compound; system; theory; remark; quadrupole coupling C_Q of ¹¹⁵In [MHz]; field-gradient asymmetry η
amorphous form of InGaZnO4; In atom (bonded to 6 O at 2.07 to 2.43 Å), quenched structure 8, no defects; r²SCAN; "such values missed their lab check, which had only other elements; a learned potential made the glass"; -291; 0.54